Calculated properties

crystal & space group & functional & remark & mixing enthalpy with respect to P4/nmm WO₃ and P4/nmm MoO₃ [meV atom⁻¹] \\
\hline
ordered Mo₀.₅W₀.₅O₃ & No. 99 & HSE06 hybrid DFT & doubtful: it includes the strain energy of another functional's geometry & 2.710 \\